- intermetallic Rb₃KZn₂Pb₂ [Pm, No. 6]: GGA-PBEsol crystal density 4.558 g/cm3, average distance from each atom to its closest neighbor 3.222 Å, lattice constant a 6.872 Å, lattice parameter b 6.596 Å, lattice parameter c 7.088 Å, lattice angle β of the conventional cell 107.6 °
- tantalum niobium oxide (Ta₃NbO₁₀) [P1, No. 1]: PET-OMat-S+D3(BJ) (machine-learned potential) cell volume per atom 12.2 Å³/atom
- cubic perovskite NbO₃Sr: DFT-LDA density of states N(E) averaged over approximately EF ± 0.2 eV 0.240 states/eV per atom
- intermetallic Sc₄PdCo₃ [R3̄m, No. 166]: MACE-MPA-0 (machine-learned potential) VRH shear modulus G 50.63 GPa, Hill-averaged Young's modulus 132.9 GPa, C11 181.1 GPa, C12 82.88 GPa, C13 89.56 GPa, C33 179.0 GPa
- intermetallic BaCa₂Cd [Cmcm, No. 63]: GGA-PBEsol bulk modulus 19 GPa
- C₂F₃N [Cmc2₁, No. 36], at 3 GPa: HSE06+D3 crystal density 2.170 g/cm3, average distance from each atom to its closest neighbor 1.269 Å, mean distance between the F site and its first-shell neighbors 1.330 Å
- barium yttrium sodium telluride (BaYNaTe₃) [Cmcm, No. 63]: AM05 electron effective mass 0.47 m_0
- tin carbide (Sn₂C₃) [Imm2, No. 44]: r2SCAN+rVV10 crystal density 6.715 g/cm3, average distance from each atom to its closest neighbor 1.987 Å, lattice constant a 2.950 Å, lattice parameter b 2.956 Å, lattice parameter c 31.02 Å, mean distance between the Sn site and its first-shell neighbors 2.541 Å
- intermetallic Nb₃Ru [Cmcm, No. 63], +1% biaxial strain in the (001) plane: r²SCAN density of states N(E) averaged over approximately EF ± 0.2 eV 0.571 states/eV per atom, strain energy 2.857 meV/atom, half-trace of the in-plane stress tensor (compression negative) 2.992 GPa
- intermetallic Ba₂PdHg₃Ga₄ [P4̄m2, No. 115]: HSE12s cell volume per atom 24.7 Å³/atom
- intermetallic CoNiCu₂ [P6̄m2, No. 187]: EAM (force field) VRH shear modulus G 63.26 GPa, Hill-averaged Young's modulus 163.8 GPa, C11 241.5 GPa, C12 111.8 GPa, C13 60.60 GPa, C33 252.7 GPa
- gallium lutetium oxide (GaLuO₃) [P2/m, No. 10]: GAM ΔHf -2.17 eV atom⁻¹
- nickel tantalum fluoride (NiTaF₆) [P4/mmm, No. 123], P4/mmm order with 67% unlike pairs: PBEsol+U calculated Eg 0.00 eV
- CdSe₂Te₄Zn₅ [P3m1, No. 156], on the lattice of MgZn5Se2Te4: SCAN electron effective mass 0.11 m_0
- intermetallic Ru₃Pt₂Ag [Cm, No. 8]: GGA-PBEsol density of states N(E) averaged over approximately EF ± 0.2 eV 1.133 states/eV per atom
- intermetallic Nb₃MoCo₂Cu₂ [P4mm, No. 99]: GGA-PBEsol (remark: without LO-TO splitting) highest phonon wavenumber at q = 0 (without LO–TO splitting) 244 1/cm